First-principles data

- Al at a Sc site of the [1-10] Σ3 (112) symmetric tilt grain boundary in ordered L1_2 Al<sub>3</sub>Sc, substituting for Sc 3.5 Å from the boundary plane, one antisite atom per 1.64 nm²: r2SCAN (remark: not checked against measurements) segregation energy from a substitutional site in bulk Al3Sc (negative if bound) -0.23 eV